RPBE on r2SCAN geometries gives Pd on Ru's site at the top of the slip by [001] on (110) in RuAl in Pm-3m (remark: not checked against measurements; the reference site may not be converged; the straight path's top, though a path that relaxes sideways is lower) a ΔE_seg (site adjacent to the fault plane, nearest position, negative = segregation favored) of 0.026 eV and a segregation energy at the lowest-energy site near the fault (negative = bound) of -0.013 eV.

RPBE//r2SCAN+rVV10 predicts that the reaction C4H10N* → C4H8 + NH2* at a full inhibitor layer of butylamine (bound by BuNH2 → C4H10N* + ½ H2; 6.1 per nm²) on bare W(110) slab (A = 1.48 nm² per cell) (remark: r2SCAN+rVV10 missed its lab check on layers' densities and losses) has an Ea of 2.14 eV, a greatest barrier out of a local minimum on the reaction path of 1.91 eV, a ΔE_rxn (adsorbed products) of 2.08 eV, a ΔE_rxn to the separated products of 0.03 eV and an energy of desorption of the volatile product of -2.06 eV.